Calculations on the reaction O-H* + BEt3 → O-BEt2* + C2H6 (first ligand exchange) on α-cristobalite SiO2(101) with 4.9 single silanols per nm² (1.63 nm² cell) with r2SCAN+rVV10 (remark: not checked against measurements) yield an E_ads before reaction (negative = bound) of -0.57 eV, an energy of reaction ΔE_r (reactants and products both separated) of -1.62 eV, a reaction energy from separated reactants to separated products at the most favorable site found of -1.69 eV, a reaction energy from isolated reactants to adsorbed products (before desorption) of -1.92 eV and a gaseous product desorption energy of 0.30 eV.